Computed values

Compound & Space group & System & measured & Functional & Result \\
\hline
HfZr2Ti2N5 & R-3m, No. 166 & - & - & PET-MAD-S 1.6 (machine-learned potential) & bulk modulus B0 230 GPa \\
B1 PbS & - & (110) surface plane, 10.6 Å slab & PbS (Fm-3m): electron affinity 4.6 eV (300 K) & DFT (PBE) & electron affinity χ 4.3 eV \\